Calculated properties

According to BLYP, As2CsK2RbZn in R3m has a mean electron mass of 0.26 m_e.

At the SevenNet-l3i5 (machine-learned potential) level, BaGe2NiRh in I-4m2 (remark: doubtful: it relaxed to a cell whose proportions differ from the given one's by over 8%) shows an energy of formation of -0.63 eV/atom.